First-principles data

MACE-MPA-0 (machine-learned potential) gives CrNi4 (I4/m) a ΔHf of 0.0 eV/atom.

PBEsol predicts that LiAu₂Sn (Fm3̄m) has a ΔHf of -0.4 eV/atom.

MACE-MPA-0 (machine-learned potential) predicts that Hf₂Ir (P4/mmm) has a ΔHf of -0.6 eV/atom.

AM05 gives W6PtAl (Pm-3) a ΔHf of -0.1 eV/atom.

HSE06 gives Hf2CuH2 (I4/mmm) (remark: doubtful: it relaxed to a cell whose proportions differ from the given one's by over 8%) a ΔHf of -0.3 eV/atom.

RPA@r²SCAN gives MgAl₂HfN₄ (P2/m) a ΔHf of -1.4 eV/atom.

PBEsol gives Ag₂PbSeTe₂ (Cmc2₁) a ΔHf of 0.0 eV/atom.

PBEsol predicts that CaCdSi (P6₃/mmc) has a ΔHf of -0.4 eV/atom.

Experiment gives Ga2S3 (Cc) a formation enthalpy of -122.8 kcal/mol (298 K). vdW-DF3-opt1 gives gallium sesquisulfide (Cmc2₁) a ΔHf of -0.7 eV/atom.

PET-MAD-S 1.6 (machine-learned potential) predicts that Ti2VCu (P42/mmc) has a ΔHf of 0.0 eV/atom.

PBEsol predicts that BaMgPO₄F (C2/c) has a ΔHf of -3.0 eV/atom.

r²SCAN predicts that ordered ZrAl₀.₅In₀.₅ (Pmmm) has a ΔHf of -0.4 eV/atom.

MS-B86bl predicts that CsHgInCl₆ (P312) has a ΔHf of -1.1 eV/atom.

MACE-MPA-0 (machine-learned potential) predicts that Y₃Ag₄InO₈ (R3̄m) has a ΔHf of -2.1 eV/atom.

HSE06 gives TiTa₂Nb₃N₆ (P3m1) a ΔHf of -1.3 eV/atom.

PBEsol+D3(BJ) predicts that KCdSbBr₆ (P312) has a ΔHf of -1.2 eV/atom.

r²SCAN predicts that TiTaWPt (F4̄3m) has a ΔHf of -0.4 eV/atom.

rev-vdW-DF2 gives HfNbIn (I4mm) (remark: doubtful: it includes the strain energy of another functional's geometry) a ΔHf of 0.0 eV/atom.

r²SCAN gives ScSeF (P6₃/mmc) a ΔHf of -2.8 eV/atom.

HSE06 predicts that ZrPtGe (F4̄3m) has a ΔHf of -1.2 eV/atom.

SevenNet-l3i5+D3(BJ) (machine-learned potential) predicts that Ba₂LaSbO₆ (R3̄) has a ΔHf of -2.7 eV/atom.

PBEsol gives LaVO4 (I41/a) a ΔHf of -3.1 eV/atom.

HSE06 gives Mo₂Ni (I4/mcm) a ΔHf of 0.2 eV/atom.

HSE06 gives LaAuSi (Pmma) (remark: doubtful: it includes the strain energy of another functional's geometry) a ΔHf of -0.8 eV/atom.